{"compound": "a regular C-C bond with added F near the interface of SiO2 on the polar faces of 4H-SiC (model 4)", "system": "1.1 Å into the 4H-SiC from interface 1, the Si face, (0001), of 4H-SiC against SiO2", "method": "TASK", "remark": "one site in one model; the passivant doesn't stay bonded at the defect; the defect moves or rebonds away from this site; the same calculation in HSE06 missed its lab check", "+1/-1 trap level above the valence band edge of 4H-SiC [eV]": 1.06}